AuLuTe2 (space group R-3m, rhombohedral) by r²SCAN => calculated VBM–CBM gap 1.00 eV
Co3MnSm2Si4 (space group P-4m2, tetragonal), double counting: fixed, bands: r2scan, kelvin: 600 by r²SCAN+DMFT at 600 K with a fixed double counting, paramagnetic (remark: 4f levels left out; 4f moments left out) => paramagnetic DMFT band gap 0.0 eV, local magnetic moment at long times in dynamical mean-field theory 1.86 μB, DMFT instantaneous local magnetic moment 2.55 μB
Sc2CuTe2F4 (space group C2/m, monoclinic) by PET-MAD, harmonic, on a structure that the potential relaxed and DFT didn't => lowest zone-center optical phonon frequency (MLIP, imaginary shown as negative) 10 cm-1, highest Γ-point phonon frequency without LO-TO splitting (machine-learning potential) 624 cm-1, lowest vibrational wavenumber among modes that double the unit cell (machine-learned force field, negative when imaginary) 5 cm-1, MLIP minimum phonon frequency ω_min (negative if imaginary, otherwise 0) 0 cm-1, maximum phonon frequency (machine-learning potential) 637 cm-1, average phonon frequency from a machine-learning interatomic potential 211 cm-1
Zn2Mg2SiN4 (space group Pca21, orthorhombic) by r²SCAN => magnetic moment per atom 0.00 μB/atom
AlFe4GeSi4 (space group P4/mmm, tetragonal), double counting: fixed, bands: r2scan, kelvin: 600 by r²SCAN+DMFT at 600 K with a fixed double counting => relative DMFT spectral weight of the magnetic ions at the poorer gap edge (taken as 0 for no gap or a gap set by a wide band) 0.00 %
TiRhYO5 (space group P21/c, monoclinic) by r²SCAN => volume per atom 11.0 Å3/atom
LiBe4In4Al5Si6N20 (space group Pc) by G₀W₀@r²SCAN => calculated minimum direct gap minus fundamental gap from G0W0, excluding exciton binding 0.19 eV
GaMnBO5 (space group P21/c, monoclinic) by r²SCAN+U => enthalpy of formation -2.15 eV atom⁻¹
Zn2SiO4 phase III by HSE06 => calculated VBM–CBM gap 4.71 eV; vs experiment: Zn2SiO4 (willemite, R-3): band gap = 5.4 eV
Mn2MgN2 (space group C2/m, monoclinic) by r²SCAN => maximum local magnetic moment 2.94 μB, magnetisation μ0M 0.00 T, absolute value of the spin polarization at EF 0.00 %
Cu2HoO4 (space group C2/c, monoclinic) by r²SCAN => volumetric mass density 7.90 g/cm3, energy relative to the most stable decomposition products -49 meV atom⁻¹
In2Zn3N4 (space group P63/mmc, hexagonal) by r²SCAN => enthalpy of formation 0.00 eV atom⁻¹
Zn2SbAs3 (space group P21/c), no spin by r²SCAN+rVV10 => volume per atom 24.8 Å3/atom
AlLiGe2As4 (space group I-4, tetragonal) by r²SCAN+rVV10 => shear modulus 34 GPa, Young's modulus E 85 GPa
Zr2Mn3Ga (space group R-3m) by r²SCAN => volumetric mass density 6.86 g/cm3, energy relative to the most stable decomposition products 23 meV atom⁻¹, cohesive energy (E_coh) 4.29 eV atom⁻¹, DOS at the Fermi level 0.71 per eV per atom
Cr5Sc5HgF30 (space group P1, triclinic) by r²SCAN+U => shear modulus 34 GPa, Young's modulus E 70 GPa